compound  space group  theory  result
Ga3 Ir1  P42/mnm  HSE06 with spin–orbit coupling  intrinsic a-axis thermopower at room temperature -49 μV/K; intrinsic a-axis thermopower at 600 K -71 μV/K; intrinsic a-axis thermopower at 900 K -101 μV/K; thermoelectric power of the undoped crystal parallel to the c axis at room temperature 132 μV/K; thermoelectric power of the undoped crystal parallel to the c axis at 600 K 126 μV/K; thermoelectric power of the undoped crystal parallel to the c axis at 900 K 95 μV/K
Ag2 Ca1 F8  I422  r2SCAN with spin–orbit coupling  Seebeck coefficient at zero doping and T = 900 K 7 μV/K